crystal; system; method; remark; ¹⁷O quadrupole coupling constant (C_Q) [MHz]; electric-field-gradient (EFG) asymmetry η
amorphous InGaZnO4 (cooled at 3 K/ps); O atom (bonded to 2 In and 1 Ga at 1.83 to 2.12 Å), defect-free, quenched sample 5; r²SCAN; "such values missed their lab check; a learned potential made the glass"; 3.90; 0.37